| crystal | space group | method | remark | result |
|---|---|---|---|---|
| Zn2Ni6N | #123 | SG4 | - | DOS within ~0.2 eV of EF 0.729 states/eV per atom |
| Cd2MgSeTe2 | #156 | DFT (LDA) | without LO-TO splitting | highest Γ-point phonon frequency 252 cm^-1 |